| Compound | System | Method | Remark | Reaction threshold energy from thermochemistry at 0 K [eV] |
|---|---|---|---|---|
| dissociative ionization of gaseous SiH$_2$(NH$_2$)$_2$ into SiH(NH$_2$)$_2$ + H⁺ + 2 e⁻ by electron impact | - | r²SCAN-D4//ωB97X-D3(BJ) | not checked against measurements | 17.35 |
| gas-phase dissociative ionization e⁻ + V(NMe2) → V⁺ + NMe2 + 2 e⁻ | - | PBE0-D3(BJ)//ωB97X-D3(BJ) | not checked against measurements | 9.67 |
| dissociative electron capture by Mg(OAc)$_2$ in the gas phase giving Mg(OAc) + OAc⁻ | - | B2GP-PLYP-D3(BJ)//ωB97X-D3(BJ) | not checked against measurements | 2.37 |
| dissociative electron ionisation of an isolated Pd(CO)$_3$ molecule into Pd(CO)$_2$⁺, neutral CO and 2 outgoing electrons | - | PBE0-D3(BJ)//ωB97X-D3(BJ) | not checked against measurements | 9.22 |
| dissociative electron capture by gaseous RuOI$_2$ to give RuI$_2$ + O⁻ | - | B2GP-PLYP-D3(BJ)//ωB97X-D3(BJ) | not checked against measurements; a ground state's spin is unsure | 3.65 |
| the gas-phase dissociative ionization e⁻ + RuOF3 → RuOF2 + F⁺ + 2 e⁻ | - | PBE0-D3(BJ)//ωB97X-D3(BJ) | not checked against measurements | 20.50 |
| gas-phase dissociative ionization e⁻ + Cu(NHMe) → Cu + NHMe⁺ (rearranged) + 2 e⁻ | - | ωB97M-V//ωB97X-D3(BJ) | not checked against measurements | 8.10 |
| electron-impact ion-pair formation from gas-phase BH$_3$(OH$_2$) giving BH$_2$(OH$_2$)⁺ and H⁻ | - | PBE0-D3(BJ)//ωB97X-D3(BJ) | not checked against measurements | 9.34 |
| gas-phase electron-impact dissociative ionization e + SbOCl$_2$ → SbOCl⁺ + Cl + 2e | - | CCSD(T)//ωB97X-D3(BJ) | not checked against measurements | 11.66 |
| gas-phase dissociative ionization e⁻ + NEt → C2H5⁺ + N + 2 e⁻ | parent molecule: ethylnitrene | ωB97M-V//ωB97X-D3(BJ) | not checked against measurements | 11.18 |
| electron-impact ion-pair formation from gas-phase OsOCl$_3$ giving OsOCl$_2$⁺ and Cl⁻ | - | CCSD(T)//ωB97X-D3(BJ) | not checked against measurements; some of this molecule's thresholds have a large triples correction | 8.07 |
| gas-phase dissociative ionization e⁻ + Hf(vinyl)(OMe)3 → Hf(vinyl)(OMe)2 + OCH3⁺ (rearranged) + 2 e⁻ | - | PBE0-D3(BJ)//ωB97X-D3(BJ) | not checked against measurements | 12.42 |
| gas-phase dissociative ionization e⁻ + Mo(allyl)2 → Mo(allyl)⁺ + allyl + 2 e⁻ | - | ωB97M-V//ωB97X-D3(BJ) | not checked against measurements; a ground state's spin is unsure | 9.09 |
| ZrO(OH)⁻ + OH channel of dissociative attachment to ZrO(OH)$_2$ in the gas phase | - | PBE0-D3(BJ)//ωB97X-D3(BJ) | not checked against measurements | 4.00 |
| gas-phase dissociative ionization e⁻ + Ir(allyl)(CO)3 → Ir(allyl)(CO)2⁺ + CO + 2 e⁻ | - | r²SCAN-D4//ωB97X-D3(BJ) | not checked against measurements | 9.20 |
| gas-phase ion-pair process e⁻ + VO(OH) → VO⁺ + OH⁻ + e⁻ | - | CCSD(T)//ωB97X-D3(BJ) | not checked against measurements; some of this molecule's thresholds have a large triples correction | 10.05 |